- ZrN (space group Fm$\bar{3}$m, #225), strained along the (110) plane normal, no lateral cell relaxation: r2SCAN meta-GGA (remark: not checked against measurements; in r2SCAN an instability sets in before the peak) ideal strength in uniaxial strain (first peak of the true stress) 48.4 GPa, engineering tensile strain at the peak stress 27 %, ratio of the ideal strength to the longitudinal modulus 0.106
- TaAl$_3$ (space group I4/mmm, #139), D0₂₂ lattice strained normal to the (110) plane, in-plane lattice parameters held fixed: RPBE (remark: not checked against measurements) ideal strength in uniaxial strain (first peak of the true stress) 23.2 GPa, engineering tensile strain at the peak stress 21 %